DFT results

We ran DFT (r2SCAN) on Au substituting for Pd ($\mathrm{Au_{Pd}}$) (next to 12 Pd) in Pd$_7$Ti (C2/m) (1 out of 28) and found that its substitutional energy is -0.2 eV.
We ran DFT (r2SCAN) on Se substituting for P ($\mathrm{Se_{P}}$) (site 2 of 2) in Sn$_2$Cd$_2$P$_3$Sb (C2) (1 out of 12) (remark: doubtful) and found that its substitutional energy is -0.1 eV.
We ran BEEF-vdW on Ti substituting for Sn ($\mathrm{Ti_{Sn}}$) in NiAs-type CuSn (1 out of 16) (remark: doubtful) and found that its substitutional energy is 1.0 eV.
We ran DFT (LDA) on Sb substituting for Bi ($\mathrm{Sb_{Bi}}$) in Bi$_2$FeZr$_6$ (P31m) (1 out of 6) (remark: doubtful: it includes the strain energy of another functional's geometry) and found that its substitutional energy is -0.8 eV.
When Zn substituting for Co ($\mathrm{Zn_{Co}}$) (next to 2 Co and 10 Cu) in Cu$_5$PtCo$_2$ (Cmmm) (1 out of 8) is calculated with PET-OMat-S (machine-learned potential), the substitutional energy is -1.0 eV.
We ran PET-MAD-S 1.6 (machine-learned potential) on Nb substituting for Ta ($\mathrm{Nb_{Ta}}$) in Ta$_2$ZrHfGe$_2$ (I4mm) (1 out of 10) and found that its substitutional energy is -0.2 eV.
We ran r2SCAN+rVV10 on Sb substituting for Se ($\mathrm{Sb_{Se}}$) (site 2 of 3) in Mo$_3$TiS$_5$Se$_3$ (Cm) (1 out of 6) and found that its substitutional energy is 2.0 eV.
When La substituting for Ba ($\mathrm{La_{Ba}}$) in CrBaS$_2$ (P4/nmm) (1 out of 8) is calculated with r2SCAN+rVV10 (remark: doubtful: it includes the strain energy of another functional's geometry), the substitutional energy is 0.3 eV.
We ran DFT-PBEsol on Mg substituting for In ($\mathrm{Mg_{In}}$) (11-fold site) in In$_5$PdCa (P4/mmm) (1 out of 20) and found that its substitutional energy is -0.1 eV.
We ran MACE-MPA-0+D3(BJ) (machine-learned potential) on Sn substituting for In (site 1 of 6) in In3P2Sb (Cm) (1 in 18) and found that its substitutional energy is 0.6 eV.
When Sc substituting for Ca ($\mathrm{Sc_{Ca}}$) in Ti$_2$CaO$_4$ (Cmcm) (1 out of 6) is calculated with DFT (LDA) (remark: doubtful: it includes the strain energy of another functional's geometry), the substitutional energy is 0.2 eV.
When B substituting for Ge ($\mathrm{B_{Ge}}$) in clinopyroxene magnesium metagermanate (C2/c) (1 out of 8) is calculated with optB86b-vdW (remark: doubtful: it includes the strain energy of another functional's geometry), the substitutional energy is 0.3 eV.